1. amine-functionalized monoclinic HfO₂(001) (3.8 bridging NH₂ per nm², 3.8 bridging OH per nm²), gain peak (mostly the antisymmetric C-H stretch of CH3 bonded to Si) in the infrared difference spectrum (after less before, reacting groups only, field normal to the surface, 20 cm-1 line width) of the step N-H* + SiMe3(NMe2) → N-SiMe3* + HNMe2, cell area 1.1 nm²: r2SCAN+rVV10 (remark: not checked against measurements; the product may have lower forms) IR intensity gain per cell, expressed as a single line of equal peak height 19 km/mol
2. B at the coincidence interface of Cu(111) with Ta-terminated WC-type TaN(0001), most stable site, one solute atom per 0.66 nm², matched at 4:3 surface cells, rotated by 30°, TaN strained by -0.6% and -0.6%: DFT (r2SCAN) (remark: an idealized interface, with no sites tried inside the TaN) smallest B-Cu spacing around the B solute 2.03 angstrom, smallest B-Ta spacing around the B solute 2.39 angstrom, atoms-in-molecules (AIM) charge of the B solute atom -0.81 e, V_Vor(B solute) 9.6 Å³
3. octafluorocyclobutane adsorbed on hydroxylated β-Ga2O3(010), with 5.8 terminal OH and 5.8 bridging OH per nm², 0.73 intact molecules per nm²: r2SCAN+rVV10 Q_Bader(adsorbate), net -0.04 e, ΔE_vac on adsorption -0.01 eV
4. amorphous InGaZnO₄ bearing 6.9 OH groups per square nanometer, F atom (in F4Mo; bonded to Mo) of the adsorbed product of the step O-H* + O-MoF5* → (O)2MoF4* + HF (earlier: MoF6 binds at O-H and loses F as HF), at a coverage of 0.86/nm²: r2SCAN ΔSCF on r2SCAN+rVV10 geometries (remark: its lab check passed, but had no case like this; one small patch, and a learned potential made the glass; the surface is metastable, as it has a lower form; the product may have lower forms) F 1s binding energy (referenced to the vacuum level of the adsorbate-free surface, calibrated to one measured line) 690.47 eV
5. gaseous Cu(dmap)2, name: bis(1-dimethylamino-2-propoxo)copper: binary-encounter-Bethe (BEB) theory on G0W0 levels//ωB97X-D3(BJ) (remark: not checked against measurements) electron-impact total ionization cross section (TICS) at 8 eV 0.0320 Å², electron-impact total ionization cross section (TICS) at 10 eV 0.703 Å², electron-impact total ionization cross section (TICS) at 12 eV 2.02 Å², electron-impact total ionization cross section (TICS) at 15 eV 5.52 Å², electron-impact total ionization cross section (TICS) at 20 eV 13.5 Å², electron-impact total ionization cross section (TICS) at 30 eV 25.9 Å²
6. gas-phase reaction AlH(C₂H₅)₂ + H₂ → AlH₂(C₂H₅) + C₂H₆: transition-state theory with Eckart tunneling on CCSD(T)//ωB97X-D3(BJ) (remark: the same calculation in ωB97M-V missed its lab check on rates) log10 of the high-pressure-limit rate constant (cm³ molecule⁻¹ s⁻¹) at 100 °C -27.2, log10 of the high-pressure-limit rate constant (cm³ molecule⁻¹ s⁻¹) at 200 °C -24.2, log10 of the high-pressure-limit rate constant (cm³ molecule⁻¹ s⁻¹) at 300 °C -22.1, log10 of the high-pressure-limit rate constant (cm³ molecule⁻¹ s⁻¹) at 400 °C -20.7
7. m-phase Hf₀.₅Zr₀.₅O₂ with P21/c symmetry, εxx = εyy = +3% referred to the polar phase's (101) plane, this phase's own lowest-energy orientation, one SQS realization, Hf₁₆Zr₁₆O₆₄: HSE06 on r2SCAN+rVV10 geometries (remark: not checked against measurements) ΔE vs. polar Pca21 film -50.6 meV per formula unit
8. ZnEt2 adsorbed on fluorinated wurtzite ZnO(0001), with 5.6 bridging F per nm², coverage 0.92 per nm², intact: r2SCAN+rVV10 (remark: not checked against measurements; the slab has an unscreened polarization field; a bond of the surface opens) adsorption energy (negative if bound) -1.78 eV
9. (110) RuAl with 1.0 Cl nm⁻² on its terrace, etch step *RuCl + *Cl → RuCl2(g) (the Ru is an adatom, and takes Cl from the terrace), 1.00 nm² surface cell: r2SCAN+rVV10 (remark: not checked against measurements; r2SCAN+rVV10's magnetism here may be an artefact) ΔE_rxn (to adsorbed products) 0.32 eV
10. initially bare ZrN(100) after substitution of 2.4 N/nm² by O, removal of one surface atom as ZrO2(g), 0.84 nm² surface cell: rev-vdW-DF2//r2SCAN+rVV10 (remark: not checked against measurements; an upper bound) lowest removal energy found among the sites, with any ligands supplied by the surface 10.21 eV
11. zinc-blende AlAs (F-43m), Be on Al's site next to O on As's site, charge 0, atom: Be with 3 As at 2.21 Å, part of the defect: PBEsol ΔSCF on r2SCAN geometries (remark: such values missed their lab check, which had only other elements; one k-point can split like atoms by about 0.3 eV) Be 1s XPS chemical shift vs. Be on the Al site (q = -1) 0.74 eV
12. amorphous Si2N2O, reaction Si-N + CH3OH → Si-OCH3 + H-N of one molecule with one Si-N bond, at one 1.72 Å bond picked as typical, with the attacked Si bonded to 4 N, and the leaving N to 3 Si at angles of 118° and 128° to the bond: transition-state theory on r2SCAN+rVV10 (remark: not checked against measurements; a learned potential made the glass; other bonds change too; may be several orders of magnitude too high; the attacked bond doesn't fully break; no tunnelling or back reaction) lg k at 25 °C (rate constant k in s⁻¹, reactant molecule already beside the bond) 3.9, log10 per-bond rate (s⁻¹, equilibrated with 1 bar of gas, 25 °C) -54.4
13. single Ni_ad on TiN(111) + 1 ML O (adlayer at the next N lattice positions): transition-state theory on r2SCAN+rVV10 (remark: this method missed its lab check on barriers; an idealized termination) per-path rate constant for hopping in the lowest-barrier direction at 25 °C 2.9e+08 s⁻¹, per-path rate constant for hopping in the lowest-barrier direction at 100 °C 2.1e+09 s⁻¹, per-path rate constant for hopping in the lowest-barrier direction at 250 °C 2e+10 s⁻¹, per-path rate constant for hopping in the lowest-barrier direction at 400 °C 6.9e+10 s⁻¹
14. (100) silicon with a 2×1 dimer reconstruction and every dimer atom singly F-terminated, etch step (*Si)2(*SiF)SiF + F2(g) → (*Si)2SiF2 + *SiF2 (F2 breaking the Si-Si dimer bond; doped with As; As in place of a subsurface Si, two bonds from the site), 1.18 nm² surface cell: rev-vdW-DF2//r2SCAN+rVV10 (remark: not checked against measurements; a state is metallic, and so sensitive to the k-mesh; for very heavy doping, and the dopant's effect is uncertain by about 0.1 eV) ΔE (separated reactants → product) -7.86 eV
15. initially bare Al(111), then modified (added H: 10.9 per nm²), recoil ejection of AlH from the surface, kick along the outward normal to the group AlH as a whole, which has 3 Al-Al and 3 Al-H bonds to the surface and whose Al lies 1.58 Å below the highest atom, 0.83 nm² cell at 0 K, one trajectory after a recoil of 4.123 eV, the departing fragment being the kicked atoms with any ligands that hung on them, less any that have broken away: r2SCAN molecular dynamics (remark: the fragment may still share charge with the slab where its flight was stopped) elevation gain of the departing fragment at 9.92 fs 0.51 angstrom, elevation gain of the departing fragment at 21.53 fs 1.03 angstrom, elevation gain of the departing fragment at 36.63 fs 1.53 angstrom, elevation gain of the departing fragment at 52.77 fs 2.02 angstrom, elevation gain of the departing fragment at 69.83 fs 2.50 angstrom, elevation gain of the departing fragment at 94.53 fs 3.00 angstrom
16. Hf₀.₅Zr₀.₅O₂:Ba (6.25 cat%) in the monoclinic P21/c phase with compensating V_O on 3.12% of sites, εxx = εyy = 0% referred to the polar phase's (001) plane, this phase's own lowest-energy orientation, one SQS realization, Hf₁₅Zr₁₅Ba₂O₆₂: DFT-LDA (remark: not checked against measurements) shortest cell edge in the pseudocubic setting 4.992 angstrom, intermediate edge length of the pseudocubic cell 5.239 angstrom, largest pseudocubic lattice parameter 5.240 angstrom
17. Ni2Al3 (P-3m1), free-standing 1.19 nm diameter [0001] nanowire, 40 atoms per repeat, as Al24Ni16, 300 K, current along the wire: RPBE on rescaled r2SCAN geometries (remark: not checked against measurements) ballistic conductance 9.00 G₀, Sharvin conductance per unit cross section GSh/A 0.608 ×10¹⁵ S/m², ballistic G/A as a fraction of the bulk value 1.35, σ/σ_bulk (same constant τ) 0.864
18. the aqueous cleavage of the Si-N bond of Si(NH2)2(OH)-NH2 (a cluster model of silicon nitride) by HF2⁻ with NH4⁺, 3 further explicit waters, etchant at 1 mol/L, its parts already together, associative path: PBE0-D3(BJ)/SMD//B3LYP-D4 (remark: this method missed its lab check; ωB97M-V's Si-N barriers are far below those from measured etch rates) free energy of activation ΔG_act (25 °C, max. rise from reactants or any prior minimum, even off-path) 27.1 kJ/mol, log10 of the pseudo-first-order Eyring rate constant per bond in s⁻¹ at 25 °C and 1 mol/L preassociated etchant 8.0
19. the reaction Sc(N(CH3)2)3* → Sc(N(CH3)2)2* + N(CH3)2* on Sc/Si-terminated ScSi(010) (axes c < a < b): rev-vdW-DF2 (remark: this method puts whole depositions too far uphill) energy of reaction with all species adsorbed separately 0.78 eV
20. Ti-site Y in amorphous Ru₅₀Ti₅₀, mean value over the sites sampled: PBEsol on r2SCAN geometries (remark: not checked against measurements; a learned potential made the glass; only 1 site gave a value) substitutional energy with respect to bulk yttrium and bulk titanium 1.52 eV
21. indium gallium oxide (amorphous, 2 In per 1 Ga), O atom (neighbours Ga at 1.88 Å (which has 5 O), Ga at 2.04 Å (5 O), In at 2.15 Å (6 O); 2.49 Å from the defect) at an O vacancy (charge 0; the missing O was bonded to 1 In and 2 Ga; nearest metals Ga at 2.0 Å, In at 2.1 Å, Ga at 2.3 Å, In at 2.4 Å and In at 3.2 Å), spectrum broadened by 1 eV, photon energies calibrated using the experimental ZnO peak: LAK with a full core hole on r2SCAN geometries (remark: such values missed their lab check; a learned potential made the glass) leading-edge position of the O K-edge XAS at σ_abs = 0.25 Mb 531.58 eV, spectral centroid Ec of the oxygen K-edge absorption in the range 528 to 548 eV 538.73 eV, photon energy of the 1st of 3 absorption maxima at the oxygen K edge 533.4 eV, position of the 2nd of 3 oxygen K-edge absorption peaks 539.0 eV, photon energy at the 3rd of 3 O K-edge absorption maxima 540.8 eV
22. clean NiSi(010) (Pnma setting, b the shortest axis), C atom (bonded to O and Ni, and to Ni of the surface; one of 2 alike) of intact adsorbed Ni(CO)4, at a coverage of 0.89/nm²: r2SCAN ΔSCF on r2SCAN+rVV10 geometries (remark: its lab check passed, but had no case like this; the thin slab distorts; the surface is metastable, as it has a lower form; partly dissociated, with a bond stretched by over 18%; at best metastable, as a reacted form is lower) C 1s BE (vs. EF, one-point calibration to experiment) 286.03 eV
23. monoclinic ZrO2 (P21/c), Os on Zr's site, charge -1, spin 1/2, about C1 symmetry, nucleus: Zr with 7 O at 2.04 to 2.29 Å, 3.34 Å from the atom with the most spin: hybrid DFT (HSE06) (remark: hardly checked against measurements for such a metal; the isotropic part is numerically unsure by about 3 MHz; the isotropic part lacks core polarization) zirconium-91 principal hyperfine coupling (smallest in magnitude) -8.92 MHz, ⁹¹Zr hyperfine interaction tensor eigenvalue of second-largest magnitude -9.26 MHz, zirconium-91 principal hyperfine coupling (largest in magnitude) -11.2 MHz
24. gas-phase oxidative addition Rh(EtCp) + Cl2 → Rh(EtCp)Cl2: ωB97M-V//ωB97X-D3(BJ) (remark: this method missed its lab check on transition metals' reaction enthalpies) enthalpy of reaction at 298 K -433.1 kJ/mol, ΔGr at 1 bar and 100 °C -370.1 kJ/mol, ΔGr at 1 bar and 200 °C -352.6 kJ/mol, ΔGr at 1 bar and 300 °C -335.2 kJ/mol, ΔGr at 1 bar and 400 °C -317.7 kJ/mol
25. amorphous mixed oxide of indium, gallium and zinc in the atomic proportions 2:1:1, 13 O atoms (those within 4 Å of the defect) at an O vacancy holding one H (charge +1; as H on metal; the missing O was bonded to 1 In, 2 Ga and 1 Zn; nearest metals Ga at 1.8 Å, Zn at 1.8 Å, In at 2.2 Å, Ga at 2.9 Å and In at 3.7 Å): DFT (r2SCAN) (remark: not checked against measurements; a learned potential made the glass; without the cell's charged background, about 0.2 eV higher per unit of positive charge) mean O 1s ΔBE (initial state, same atoms, defective minus defect-free) -0.14 eV
26. gallium zinc oxide (amorphous, 1 Ga per 1 Zn), Ga atom (neighbours O at 1.85, 1.92 and 1.96 Å; H at 1.54 Å; nearest metal Ga at 2.91 Å; 1.54 Å from the defect) at interstitial H (charge -1; as H on metal; nearest metals Ga at 1.5 Å, Zn at 2.8 Å, Zn at 2.9 Å, Ga at 3.1 Å and Ga at 3.2 Å): DFT (r2SCAN) (remark: such values missed their lab check; a learned potential made the glass; usually not the lowest form at this charge) quadrupole interaction constant C_Q of the ⁷¹Ga nucleus -38.1 MHz, EFG tensor asymmetry 0.37
27. (0001) surface of GaN with an F : top-Ga ratio of 3 : 4, reaction Ga(OCH3)* + F* + CH3OH(g) → Ga(OCH3)2* + HF(g) at a top Ga atom (originally bonded to 3 N and 3 F), 1.40 nm² surface cell: ωB97M-V//r2SCAN+rVV10 (remark: not checked against measurements; the polar slab has an unscreened field) reaction energy of the ligand's uptake -0.19 eV
28. hydroxylated α-Al₂O₃(0001) surface (15.3 bridging OH nm⁻²), reaction O-H* + (O)2BCl* → (O)3B* + HCl (later ligand exchange; following O-H* + BCl3 → O-BCl2* + HCl and then O-H* + O-BCl2* → (O)2BCl* + HCl; the grafted B is bonded to two O and one OH of the surface), 1.37 nm² surface cell: r2SCAN+rVV10 ZPE correction to the barrier -0.05 eV, zero-point vibrational energy (ZPVE) correction to the reaction energy for forming the separated products -0.14 eV
29. reaction Ru(PhEt)(chd)* + O* → Ru(chd)* + cyclo[C(CH2CH3)CH(O)CHCHCHCH]* on Ru(10-11), PhEt: ethylbenzene, chd: 1,3-cyclohexadiene: harmonic transition-state theory on RPBE//rev-vdW-DF2 (remark: an adsorbate's ring lies on the surface, and has nearly left its metal; a lower path, on which other bonds change too, may exist; only an estimate, as no saddle converged) common logarithm of the rate constant of the back reaction in s⁻¹ per site, at 300 °C and unit coverages -5.9
30. H2O adsorbed on Mo(321) precovered with 6.3 Br per nm², 1.11 nm² cell: r2SCAN+rVV10//rev-vdW-DF2 (remark: the same calculation in rev-vdW-DF2 missed its lab check on clean surfaces) adsorption energy E_ads (negative = bound) -0.74 eV, adsorption energy penalty vs. the clean surface (positive = weaker binding) 0.24 eV
31. reaction SiOCH(CH3)2* → CH3CH(CH3)O* + Si* on Si/Ti-terminated C54-TiSi2(131) (axes a < b < c): RPBE//rev-vdW-DF2 activation barrier relative to the adsorbed reactant 0.08 eV
32. C-type Y₂O₃, Ni dopant on an Y site (Ni_Y), Y site with 6 O ligands, mean bond length 2.28 Å, net spin moment 0 μB when the charge is +1 and 1 μB when it is 0: hybrid DFT (HSE06) (remark: a lower electronic state was found; such values missed their lab check) E_rel (q = +1, from the q = 0 geometry) 1.41 eV, Huang–Rhys factor on the q = +1 potential energy surface, starting from the q = 0 structure 31, effective vibrational quantum ħΩ at charge +1 along the generalized coordinate Q between charge states +1 and 0 41 meV, E_rel (q = 0, from the q = +1 geometry) 1.40 eV, Huang–Rhys factor on the q = 0 potential energy surface, starting from the q = +1 structure 40, effective vibrational quantum ħΩ at charge 0 along the generalized coordinate Q between charge states +1 and 0 31 meV